formula	system	theory	remark	result
unsupported 6-cation-layer Hf0.5Zr0.5O2 (001) slab cleaved from the monoclinic P21/c phase	Hf and Zr in alternate planes, 2×1 cell, bare, doped with 2 N for O and 1 O vacancy per 53 Å² cell, dopants in the middle layers	PBEsol on r2SCAN+rVV10 geometries	not checked against measurements; the doped film is only metastable; its sign can depend on which middle layer the dopants took	change with doping in E_vac(high) − E_vac(low), with high and low denoting the faces as ranked before doping 0.28 eV
a free-standing (-111) film of 6 cation layers cut from monoclinic (P21/c) HfO2	with 2 H2O taken up on each face, doped with 1 Si for Hf per 44 Å² cell, dopants in the outermost cation layer	LDA on r2SCAN+rVV10 geometries	not checked against measurements; includes a lasting rearrangement of the host; sensitive to the arrangement of H	change in E_vac(dopant side) − E_vac(far side) due to doping 0.79 eV
unsupported 6-cation-layer HfO2 (-111) slab cleaved from the monoclinic P21/c phase	H2O-covered faces (2 per face), doped with 2 La on Hf sites and 1 O vacancy per 44 Å² cell, dopants one cation layer below the surface	LDA on r2SCAN+rVV10 geometries	not checked against measurements; sensitive to the arrangement of H	change in E_vac(dopant side) − E_vac(far side) due to doping -0.36 eV
(0001)-cut slab of B4 (wurtzite, P63mc) GaN with 7 cationic layers and vacuum on both sides	2×2 supercell, 3 × (OH⁻ on the +P face, H⁺ on the −P face), 1 Y_Ga per 35 Å² cell in the middle layers	LDA on r2SCAN+rVV10 geometries	not checked against measurements; sensitive to the arrangement of H; its sign can depend on which middle layer the dopants took	change in E_vac(positive polar face) − E_vac(negative polar face) due to doping -0.08 eV
a free-standing (-111) film of 6 cation layers cut from monoclinic (P21/c) HfO2	with 2 H2O taken up on each face, doped with 2 Al for Hf and 1 O vacancy per 44 Å² cell, dopants in the second cation layer	r2SCAN+rVV10	not checked against measurements; sensitive to the arrangement of H	change in E_vac(dopant side) − E_vac(far side) due to doping -0.39 eV
a free-standing (001) film of 6 cation layers cut from polar orthorhombic (Pca21) ZrO2	polar axis c, 1×2 cell, with 2 × (OH⁻ added on the positive face and H⁺ added on the negative face), doped with 2 La for Zr and 1 O vacancy per 53 Å² cell, dopants in the outermost cation layer at the polarization's negative face	r2SCAN+rVV10	not checked against measurements; sensitive to the arrangement of H	change in E_vac(positive polar face) − E_vac(negative polar face) due to doping 0.46 eV
(0001)-cut slab of B4 (wurtzite, P63mc) ZnO with 7 cationic layers and vacuum on both sides	2×2 cell, with 2 × (OH⁻ added on the positive face and H⁺ added on the negative face), doped with 2 N for O and 1 O vacancy per 36 Å² cell, dopants in the outermost cation layer at the polarization's positive face	r2SCAN+rVV10	not checked against measurements; sensitive to the arrangement of H	change in E_vac(positive polar face) − E_vac(negative polar face) due to doping 0.61 eV
free-standing (111) slab of polar orthorhombic (Pca21) Hf0.5Zr0.5O2 with 6 cation layers	polar axis c, Hf and Zr in alternate planes, with 1 × (OH⁻ added on the positive face and H⁺ added on the negative face), doped with 1 Ge for Hf per 45 Å² cell, dopants in the outermost cation layer at the polarization's positive face	r2SCAN on r2SCAN+rVV10 geometries	not checked against measurements; sensitive to the arrangement of H	change in E_vac(positive polar face) − E_vac(negative polar face) due to doping 1.14 eV
free-standing (001) slab of polar orthorhombic (Pca21) ZrO2 with 6 cation layers	polar axis c, 1×2 cell, 2 OH⁻ on the positive face and 2 H⁺ on the negative face, co-doped with 1 Ta for Zr and 1 N for O per 53 Å² cell, dopants in the outermost cation layer at the positive face	r2SCAN on r2SCAN+rVV10 geometries	not checked against measurements; includes a lasting rearrangement of the host; sensitive to the arrangement of H	change in E_vac(positive polar face) − E_vac(negative polar face) due to doping -0.12 eV